HSE06 + Boltzmann transport with a constant mean free path gives Al2Y in Fd-3m (r2SCAN structure) (remark: the same calculation in r2SCAN missed its lab check) an apparent carrier density 1/(e·abs(⟨R$_{H}$⟩)) at 295 K of 2.47 ×10²² cm⁻³ and a carrier Hall mobility normalised to a mean free path of 1 nm at 295 K of 1.39 cm²/(V s).